{"compound": "ordered HfS0.5Se1.5", "system": "substitutional Sb on the Se site (Sb_Se) (site 1 of 3) in a sheet, 1 out of 18", "method": "SevenNet-0 (machine-learned potential)", "substitutional energy [eV]": 2.00}